Computed values

- O vacancy near the interface of amorphous Al2O3 on monolayer WSe2, 4.1 Å into the amorphous Al2O3 from interface 1, at a site bonded to 4 Al: HSE06+D3(BJ) (remark: one site in one model; this method missed its lab check) isotropic Al-27 hyperfine coupling of the atom with the most spin (charge state +1) 377.7 MHz